Computed values

r²SCAN run on Ba₂C (space group #14) finished: formation energy from the elements = 0.56 eV atom⁻¹